Simulation summary

crystal	symmetry	theory	result
InGaSnTe	Cc	HSE06	theoretical smallest direct gap 0.46 eV
ZnMnSi2O6	C2/c	r2SCANh	theoretical smallest direct gap 3.46 eV; ρ_calc 3.95 g/cc; energy above the convex hull of competing phases 12 meV per atom
WIrSb4C6O6F26	No. 1	HSE06	theoretical smallest direct gap 1.96 eV
RuGdO4	No. 15	HSE06	theoretical smallest direct gap 2.27 eV; theoretical band gap including spin-orbit coupling 2.18 eV
CdAsP	No. 24	HSE06+D3	theoretical smallest direct gap 1.85 eV; theoretical band gap including spin-orbit coupling 1.21 eV; ρ_calc 5.39 g/cc; energy above the convex hull of competing phases 24 meV per atom
Fe2GeO5	No. 2	r2SCANh	theoretical smallest direct gap 2.68 eV; ρ_calc 5.02 g/cc; energy above the convex hull of competing phases 37 meV per atom
In2Hg5Se8	No. 119	HSE06	theoretical smallest direct gap 0.86 eV
Mg3SeS2	No. 9	HSE06	theoretical smallest direct gap 4.08 eV; theoretical band gap including spin-orbit coupling 4.02 eV